| crystal | case | theory | remark | result |
|---|---|---|---|---|
| w-ZnO with a 180° domain wall on (31-40) | kinked IDB*, kink spacing 3½ cells, migrating by kink motion, +2% biaxial strain perpendicular to the polar axis | HSE06 on r²SCAN+rVV10 geometries | not checked against measurements; small changes of the gap are unreliable | computed bandgap (of a single domain, on the supercell's k-mesh) 2.5 eV; computed bandgap (with the walls, on the supercell's k-mesh) 2.5 eV; valence-band edge shift with respect to the single domain 0.02 eV; change in conduction band minimum from the single-domain value 0.02 eV |
| oxygen vacancy in amorphous mixed Ga–Zn oxide, metal ratio Ga:Zn = 1:1 | number of atoms: 162, sample index: 4, Fermi level: CBM, reference: ½O2 | DD-PBE0 | a learned potential made the glass; not checked against measurements; corrected for the glass's own relaxation | E_f + Em (lowest formation energy, long-range migration barrier), q = +2 6.23 eV |